DFT results

When an O vacancy near the interface of SiO2 on relaxed Si0.25Ge0.75(001) (0.1 Å into the Si0.25Ge0.75 from interface 1, total charge 0, reaction: Si-Si + HF → Si-F + H-Si) is calculated with r2SCAN meta-GGA (remark: one path at one site in one model; an end point may not be fully relaxed; the path dips below its end; not checked against measurements), the reverse energy barrier is 1.73 eV.